Computed values

With LDA, we obtain for hexagonal gallium monosulfide (GaS) in P6$_{3}$/mmc (started as wurtzite) (remark: doubtful: it includes the strain energy of another functional's geometry) an E$_{f}$ of -0.46 eV/atom. Measurements on GaS (hexagonal, P63/mmc) find a formation enthalpy of -209.2 kJ/mol (298 K).
Calculations on tetragonal titanium tritelluride (TiTe$_{3}$) in P4/mmm with PBEsol yield an E$_{f}$ of -0.03 eV/atom.